Simulation summary

monoclinic C2H6Hg [No. 14] by HSE06+D3 => mean distance from the Hg site to its 2 nearest neighbours 2.106 Å